GGA-PBEsol gives GeSi5 (space group I-4m2) (-0.5% biaxial strain in the (110) plane) a strain normal to the (110) plane of 0.396 %. GGA-PBEsol gives ScNbSn4 (space group I422) (-0.75% biaxial strain in the (110) plane) a strain normal to the (110) plane of 0.491 %. GGA-PBE predicts that beta-strontium disilicide (-3% biaxial strain in the (110) plane) has a strain normal to the (110) plane of 1.813 %. GGA-PBEsol gives Hf2ZrNbO8 (space group P-4m2) (-0.5% biaxial strain in the (110) plane) a strain normal to the (110) plane of 0.245 %. GGA-PBEsol gives BaSrMo2O6 (space group P4/mmm) (+1% biaxial strain in the (110) plane) a strain normal to the (110) plane of -0.798 %. GGA-PBEsol predicts that HfZr2NbO8 (space group P-4m2) (+3% biaxial strain in the (110) plane) has a strain normal to the (110) plane of -1.494 %. GGA-PBE predicts that LaCuOSe (lanthanum copper oxyselenide) (space group P4/nmm) (+1% biaxial strain in the (110) plane) (remark: doubtful) has a strain normal to the (110) plane of -0.753 %. GGA-PBE predicts that CoPd2Ni (space group P4/mmm) (+3% biaxial strain in the (110) plane) has a strain normal to the (110) plane of -2.066 %. GGA-PBE predicts that Mn6RuPtN2 (space group P4/mmm) (+2% biaxial strain in the (110) plane) (remark: doubtful) has a strain normal to the (110) plane of -1.652 %. GGA-PBE predicts that Ba2SnTiO6 (space group P4/mmm) (+1% biaxial strain in the (110) plane) has a strain normal to the (110) plane of -0.564 %. GGA-PBE gives LiCu3 (space group I4/mmm) (-0.5% biaxial strain in the (110) plane) a strain normal to the (110) plane of 0.389 %. GGA-PBEsol gives SrAl4 (space group I4/mmm) (+3% biaxial strain in the (110) plane) a strain normal to the (110) plane of -1.724 %.